- Ca3CoRhO6 [C2/c]: r2SCAN+U formation energy -2.3 eV per atom
- Er5Si4 [P21/c]: r²SCAN formation energy -0.8 eV per atom
- HfTaAs [Pnma]: r²SCAN formation energy -0.8 eV per atom
- Nb4AuZnC2 [P-6m2]: r²SCAN formation energy -0.5 eV per atom
- YRh3As [I4mm]: r²SCAN formation energy -0.8 eV per atom
- AlSeBr7 [Pc]: r2SCAN+rVV10 formation energy -0.7 eV per atom
- La3Cu3Sb4 [I-43d]: r²SCAN formation energy -1.0 eV per atom
- CaTaNb2O8 [Cmmm]: r²SCAN formation energy -3.0 eV per atom
- Sr5H(PO4)3 [P63/m]: r²SCAN formation energy -3.0 eV per atom
- Co3O2F4 [C2/m]: r2SCAN+U formation energy -1.8 eV per atom
- Mn5Ir [Amm2]: r²SCAN formation energy -0.2 eV per atom
- NaRhCl4 [C2/c]: r2SCAN+rVV10 formation energy -1.3 eV per atom
- Zr4Fe5Al [P4/mmm]: r²SCAN formation energy -0.1 eV per atom
- CaLa2Ga2 [P4/mbm]: r²SCAN formation energy -0.5 eV per atom
- Pd3Cu2Au4 [C2/m]: r²SCAN formation energy -0.1 eV per atom
- Ba3Pt8Ga [R3m]: r²SCAN formation energy -0.7 eV per atom
- VMn2Co [Fm-3m]: r²SCAN formation energy -0.2 eV per atom
- americium(II) bromide [Pnma]: r2SCAN+rVV10 formation energy -2.1 eV per atom
- SrMg16Al12 [R3m]: r²SCAN formation energy 0.0 eV per atom
- Ba3Ir2Zn7 [I4/mmm]: r²SCAN formation energy -0.3 eV per atom
- Ca2PdPtGe4 [Amm2]: r²SCAN formation energy -0.7 eV per atom
- Zr6AsS2 [Pnnm]: r²SCAN formation energy -1.2 eV per atom
- C12H13B2N [P-1]: r2SCAN+rVV10 formation energy 0.0 eV per atom
- Ti2NiIr [Fm-3m]: r²SCAN formation energy -0.7 eV per atom
- Li8CuN3 [C2/m]: r²SCAN formation energy -0.4 eV per atom
- Ba3Ga2Pb2 [Immm]: r²SCAN formation energy -0.7 eV per atom
- Ba6HgTe3I2 [C2/m]: r2SCAN+rVV10 formation energy -1.7 eV per atom
- Ra3MnN3 [P63/m]: r2SCAN+rVV10 formation energy -0.7 eV per atom
- RbTl2WF6 [C2/m]: r2SCAN+U formation energy -2.4 eV per atom
- K2Mn3Se4 [Ibam]: r2SCAN+rVV10 formation energy -1.2 eV per atom
- CsKMgH4 [Cmcm]: r²SCAN formation energy -0.3 eV per atom
- K6CoS4 [P63mc]: r2SCAN+rVV10 formation energy -1.2 eV per atom